Simulation summary

crystal & space group & theory & calculated direct gap E$_g$^dir [eV] & calculated E$_g$^SOC [eV] \\
\hline
MgSrRb$_2$Br$_6$ & P2$_1$/c, no. 14 & HSE06 hybrid DFT & 5.58 & 5.48 \\